First-principles data

| formula | symmetry | theory | electron occupation of the 2p subshell per nitrogen atom | occupied N 2p band center relative to the valence band maximum [eV] | electron occupation of the 1s subshell per hydrogen atom | occupied H 1s band center relative to the valence band maximum [eV] | electron occupation of the 6s subshell per lead atom | occupied Pb 6s band center relative to the valence band maximum [eV] |
|---|---|---|---|---|---|---|---|---|
| C8H20Br4N2Pb | P21/c | r2SCAN+rVV10 | 3.9 | -8.36 | 0.6 | -5.82 | 2.0 | -6.71 |